ordered In0.8Al0.2P0.6Sb0.4 in Imm2, using the In4AlAs3Sb2 cell parameters by HISS → calculated smallest direct gap 0.799 eV
La2PdCuGe2 in P-6m2 by HISS+SOC → density of states within about 0.2 eV of the Fermi level 0.321 states/eV per atom
AuGePSe in R3m by OFR2 → energy of formation 0.0 eV/atom
ZrRu2Ge in P4/mmm by RPA@r²SCAN → energy of formation -0.6 eV/atom
Be3ZnO4 in I-42m by PBEsol → calculated band gap 4.4 eV
ordered ScGe0.5Sn0.5O3 in R3 by HSE06+BSE → refractive index at 589 nm with excitons 2.426
ordered TaSi0.75Ge0.25S in I-42m by LDA → density of states within about 0.4 eV of the Fermi level 0.421 states/eV per atom
Al4NAs3 in Amm2, +3% isotropic strain within the (010) plane by GFN1-xTB (tight binding) (remark: doubtful: it relaxed to a cell whose proportions differ from the given one's by over 8%) → energy relative to the unstrained cell 8.491 meV/atom, mean in-plane stress, positive in tension 2.281 GPa
NbIn2 in P4/mmm by r²SCAN+D3(BJ) → resistivity times mean free path, ρλ (in the basal plane) 13.85 10⁻¹⁶ Ω m², resistivity times mean free path, ρλ (along c) 93.47 10⁻¹⁶ Ω m²
Sr2AgO2Cl in R-3m by r2SCAN (remark: without LO-TO splitting) → top optical phonon 540 cm-1
GeAs4STe6 in P-3m1 by r2SCAN (remark: doubtful: it includes the strain energy of another functional's geometry) → energy of formation 0.0 eV/atom
TaTi3S4Se4 in P3m1 by PBEsol → density of states within about 0.4 eV of the Fermi level 0.591 states/eV per atom